Simulation summary

We ran vdW-DF2 on SiH2I2 adsorbed on bare W(110) (coverage 0.88 per nm², reacted: split into SiH2 (on W) and 2 × I (on W), 2 I-Si bonds opened) (remark: the same calculation in r2SCAN+rVV10 missed its lab check; other products may be lower) and found that its energy change on reactive adsorption of the gas-phase molecule (negative if exothermic) is -3.81 eV.
We ran transition-state theory on rev-vdW-DF2//r²SCAN+rVV10 on the reaction HfCl4 → HfCl3* + Cl* at a full inhibitor layer of ethanethiol (bound by EtSH + OH* → C2H5S* + H2O; 3.3 per nm²) on amorphous HfO<sub>2</sub> with 6.7×10¹⁴ OH/cm² (1.19 nm² cell, gas at 10 Pa) (remark: not checked against measurements; from a constrained structure, not a true saddle; one patch of a glass that a learned potential made; the top may be a constrained point on the way into the layer; with estimated vibrations) and found that its log10 k<sub>fwd</sub> (k<sub>fwd</sub> in s⁻¹, adsorbed reactant) at 250 °C is 2.2.